Calculated properties

Calculations on F5 Ga1 Sn1 (C2/c) with DFT-r2SCAN yield an electron effective mass mn* (density of states) of 1.2 m₀, an effective density of states at the conduction band edge at room temperature of 3.2e+19 per cm³, an energy separation to the next conduction band of 0.81 eV, a valence-band hole effective mass of 4.6 m₀, an effective hole mass for density of states calculations of 14 m₀ and a Nv at room temperature of 1.3e+21 per cm³.
With DFT-r2SCAN, we obtain for SrAgAlF6 (P-31c) an electron effective mass mn* (density of states) of 0.62 m₀, an effective density of states at the conduction band edge at room temperature of 1.2e+19 per cm³, an energy separation to the next conduction band of 1.74 eV, a valence-band hole effective mass of 10 m₀, an effective hole mass for density of states calculations of 27 m₀ and a Nv at room temperature of 3.5e+21 per cm³.